| Formula | Space group | Theory | Valence spin splitting [meV] | Valence spin splitting coefficient α [eV Å] | Conduction spin splitting [meV] | Conduction spin splitting coefficient α [eV Å] |
|---|---|---|---|---|---|---|
| olivine-type Cd2GeO4 | Pnma | r²SCAN + spin-orbit coupling | 0.00 | 0.00 | 0.00 | 0.00 |
| C₁₆H₁₄O₂S | #2 | r²SCAN + spin-orbit coupling | 0.00 | 0.00 | 0.00 | 0.00 |
| RuU₃Na₄N₈ | #166 | r²SCAN + spin-orbit coupling | 0.00 | 0.00 | 0.00 | 0.00 |
| NbBiBa₂O₆ | #12 | r²SCAN + spin-orbit coupling | 0.00 | 0.00 | 0.00 | 0.00 |
| CuK₅P₂ | #166 | r²SCAN + spin-orbit coupling | 0.00 | 0.00 | 0.00 | 0.00 |
| Ta₂O₅ | #12 | r²SCAN + spin-orbit coupling | 0.00 | 0.00 | 0.00 | 0.00 |
| Ni₄Hf₃Sb₂As₂ | #121 | r²SCAN + spin-orbit coupling | 31 | 0.22 | 0.00 | 0.17 |
| C₁₃H₂₀O₆S | #2 | r²SCAN + spin-orbit coupling | 0.00 | 0.00 | 0.00 | 0.00 |